We ran r2SCAN meta-GGA on ZrAg2F6 (110) (space group P4_2/mnm, #136) (top layer F, then 2 F) and found that its directionally averaged tensile surface stress is 0.6 N/m.